Simulation summary

Sb3S4 [P21/m] was studied in r2SCAN+rVV10, where its volume per atom equals 26.0 Å³ per atom.
Ni3PdSb3 [C2/c] was studied in r2SCAN+rVV10, where its volume per atom equals 16.5 Å³ per atom.
Within DFT (r2SCAN), CaAl2TaS6 [P21] is found to have a volume per atom of 22.5 Å³ per atom.
FeMoF6 [Pmn21] was studied in r2SCAN+U, where its volume per atom equals 15.9 Å³ per atom.
PdRu2O4 [P-1] was studied in DFT (r2SCAN), where its volume per atom equals 11.8 Å³ per atom.
Within DFT (r2SCAN), BaGdO [P4/nmm] is found to have a volume per atom of 35.2 Å³ per atom.
Within HSEsol, MgCd2ZnTe4 [I-4] is found to have a volume per atom of 32.2 Å³ per atom.
Mn6Ni5Cu25 [P4/mmm] was studied in DFT (r2SCAN), where its volume per atom equals 11.7 Å³ per atom.